melt-quenched amorphous S-Sb-Ge (24 at.% Sb and 8 at.% Ge, balance S) | r2SCAN+rVV10 (remark: a learned potential made the glass; its conductivities tend to be high) | Cahill-Pohl minimum thermal conductivity at 300 K 0.33 W/(m K) | Cahill-Pohl minimum thermal conductivity at high temperature 0.34 W/(m K) | longitudinal speed of sound 2.62 km/s | transverse speed of sound 1.44 km/s
melt-quenched amorphous Ta-Nb-O (cation ratio Ta:Nb = 53:47) | r2SCAN+rVV10 (remark: a learned potential made the glass; the cells have voids) | Cahill-Pohl minimum thermal conductivity at 300 K 0.71 W/(m K) | Cahill-Pohl minimum thermal conductivity at high temperature 0.76 W/(m K) | longitudinal speed of sound 3.97 km/s | transverse speed of sound 2.20 km/s
melt-quenched amorphous niobium germanium zirconium oxide (Ge/(Nb+Ge+Zr) = 0.14, Zr/(Nb+Ge+Zr) = 0.14) | r2SCAN+rVV10 (remark: a learned potential made the glass) | Cahill-Pohl minimum thermal conductivity at 300 K 0.83 W/(m K) | Cahill-Pohl minimum thermal conductivity at high temperature 0.91 W/(m K) | longitudinal speed of sound 4.55 km/s | transverse speed of sound 2.57 km/s
an amorphous solid of 20.3% PbO, 5.2% Bi2O3, 4.9% Al2O3, 69.6% SiO2 by moles | r2SCAN+rVV10 (remark: a learned potential made the glass) | Cahill-Pohl minimum thermal conductivity at 300 K 0.72 W/(m K) | Cahill-Pohl minimum thermal conductivity at high temperature 0.77 W/(m K) | longitudinal speed of sound 3.89 km/s | transverse speed of sound 2.24 km/s
melt-quenched amorphous aluminum lanthanum silicon zirconium oxide (La/(Al+La+Si+Zr) = 0.31, Si/(Al+La+Si+Zr) = 0.25, Zr/(Al+La+Si+Zr) = 0.12) | r2SCAN+rVV10 (remark: a learned potential made the glass) | Cahill-Pohl minimum thermal conductivity at 300 K 0.95 W/(m K) | Cahill-Pohl minimum thermal conductivity at high temperature 1.1 W/(m K) | longitudinal speed of sound 5.31 km/s | transverse speed of sound 2.81 km/s
amorphous Zr90Al10 oxynitride with 25% N | r2SCAN+rVV10 (remark: a learned potential made the glass) | Cahill-Pohl minimum thermal conductivity at 300 K 1.1 W/(m K) | Cahill-Pohl minimum thermal conductivity at high temperature 1.3 W/(m K) | longitudinal speed of sound 6.24 km/s | transverse speed of sound 3.27 km/s
melt-quenched amorphous aluminum magnesium oxide (Al0.86Mg0.14O1.43) | r2SCAN+rVV10 (remark: a learned potential made the glass) | Cahill-Pohl minimum thermal conductivity at 300 K 1.4 W/(m K) | Cahill-Pohl minimum thermal conductivity at high temperature 1.9 W/(m K) | longitudinal speed of sound 7.86 km/s | transverse speed of sound 4.33 km/s
melt-quenched amorphous indium zinc gallium tin oxide (Zn/(In+Zn+Ga+Sn) = 0.16, Ga/(In+Zn+Ga+Sn) = 0.11, Sn/(In+Zn+Ga+Sn) = 0.07) | r2SCAN+rVV10 (remark: a learned potential made the glass) | Cahill-Pohl minimum thermal conductivity at 300 K 0.92 W/(m K) | Cahill-Pohl minimum thermal conductivity at high temperature 1.0 W/(m K) | longitudinal speed of sound 5.09 km/s | transverse speed of sound 2.55 km/s
melt-quenched amorphous S-As-Se (9 at.% As and 6 at.% Se, balance S) | r2SCAN+rVV10 (remark: a learned potential made the glass; its conductivities tend to be high) | Cahill-Pohl minimum thermal conductivity at 300 K 0.30 W/(m K) | Cahill-Pohl minimum thermal conductivity at high temperature 0.31 W/(m K) | longitudinal speed of sound 2.41 km/s | transverse speed of sound 1.30 km/s
melt-quenched amorphous S-Sb-Si (21 at.% Sb and 18 at.% Si, balance S) | r2SCAN+rVV10 (remark: a learned potential made the glass; its conductivities tend to be high) | Cahill-Pohl minimum thermal conductivity at 300 K 0.31 W/(m K) | Cahill-Pohl minimum thermal conductivity at high temperature 0.32 W/(m K) | longitudinal speed of sound 2.59 km/s | transverse speed of sound 1.37 km/s
melt-quenched amorphous indium aluminum silicon tin oxide (Al/(In+Al+Si+Sn) = 0.2, Si/(In+Al+Si+Sn) = 0.06, Sn/(In+Al+Si+Sn) = 0.06) | r2SCAN+rVV10 (remark: a learned potential made the glass) | Cahill-Pohl minimum thermal conductivity at 300 K 0.95 W/(m K) | Cahill-Pohl minimum thermal conductivity at high temperature 1.1 W/(m K) | longitudinal speed of sound 5.23 km/s | transverse speed of sound 2.62 km/s
amorphous Sb16Te57S27 | r2SCAN+rVV10 (remark: a learned potential made the glass; its conductivities tend to be high) | Cahill-Pohl minimum thermal conductivity at 300 K 0.25 W/(m K) | Cahill-Pohl minimum thermal conductivity at high temperature 0.26 W/(m K) | longitudinal speed of sound 2.27 km/s | transverse speed of sound 1.22 km/s
melt-quenched amorphous lanthanum tellurium oxide (Te/(La+Te) = 0.47) | r2SCAN+rVV10 (remark: a learned potential made the glass) | Cahill-Pohl minimum thermal conductivity at 300 K 0.58 W/(m K) | Cahill-Pohl minimum thermal conductivity at high temperature 0.60 W/(m K) | longitudinal speed of sound 3.48 km/s | transverse speed of sound 1.83 km/s
amorphous Hf53Ta25Si22 oxide | r2SCAN+rVV10 (remark: a learned potential made the glass) | Cahill-Pohl minimum thermal conductivity at 300 K 0.84 W/(m K) | Cahill-Pohl minimum thermal conductivity at high temperature 0.92 W/(m K) | longitudinal speed of sound 4.34 km/s | transverse speed of sound 2.41 km/s
amorphous B46H29C15N10 (mass density 2.484 g cm⁻³) | r2SCAN+rVV10 (remark: a learned potential made the glass; the glass is under strong stress) | Cahill-Pohl minimum thermal conductivity at 300 K 2.0 W/(m K) | Cahill-Pohl minimum thermal conductivity at high temperature 4.9 W/(m K) | longitudinal speed of sound 13.1 km/s | transverse speed of sound 7.54 km/s
melt-quenched amorphous hafnium lanthanum titanium oxide (La/(Hf+La+Ti) = 0.21, Ti/(Hf+La+Ti) = 0.06) | r2SCAN+rVV10 (remark: a learned potential made the glass) | Cahill-Pohl minimum thermal conductivity at 300 K 0.87 W/(m K) | Cahill-Pohl minimum thermal conductivity at high temperature 0.96 W/(m K) | longitudinal speed of sound 4.73 km/s | transverse speed of sound 2.44 km/s